DFT results

Compound & System & Theory & Remark & in-plane surface stress τ in the direction of the 5.29 Å cell vector (positive in tension) [N/m] & Surface stress ⊥ 5.29 Å cell edge (+ tensile, − compressive) [N/m] & abs. shear surface stress (along the 5.29 Å cell axis) [N/m] \\
\hline
isolated slab with 8 metal-atom layers built from bulk P21/c ZrO$_{2}$ in the (110) orientation & each face with 1 extra O in peroxide form per 39 Å² surface cell & r2SCAN+rVV10 & not checked against measurements & -1.48 & 2.72 & 1.76 \\